Simulation summary

[PET-OMat-S (machine-learned potential)] ZnAu2GeTe4 in I-4: shear modulus (Hill average) = 17.82 GPa, Young's modulus (Hill average) = 47.13 GPa, elastic constant C11 = 60.42 GPa, elastic constant C12 = 37.44 GPa, elastic constant C13 = 36.74 GPa, elastic constant C33 = 56.38 GPa
[GGA-PBEsol] barium disulfide in I4/mcm: shear modulus (Hill average) = 20.14 GPa, Young's modulus (Hill average) = 53.04 GPa, elastic constant C11 = 65.75 GPa, elastic constant C12 = 48.52 GPa, elastic constant C13 = 30.77 GPa